DFT results

MgO₆TaV (No. 8) by WC (remark: doubtful: it includes the strain energy of another functional's geometry) → excess enthalpy over a mechanical mixture of C2/m MgV₂O₆ and C2/m MgTa₂O₆ 14.42 meV per atom